Computed values

| formula | system | theory | remark | result |
|---|---|---|---|---|
| clean GaN(10-10) | ordered monolayer of the carboxylic acid C9H18O2 (R-COOH → RCOO* + H*, R = octyl, H* on a surface anion) | r2SCAN+rVV10 on rev-vdW-DF2 geometries | this kind of calculation missed its lab check | packing density with the lowest energy per molecule (out of 2.43, 3.04 and 4.06) 3.04 molecules/nm² |
| bare Pt(111) surface | ordered monolayer of the carboxylic acid C13H26O2 (R-COOH → RCOO* + ½ H2, R = dodecyl) | rev-vdW-DF2 | this kind of calculation missed its lab check | packing density with the lowest energy per molecule (out of 3.75, 4.28 and 5) 4.28 molecules/nm² |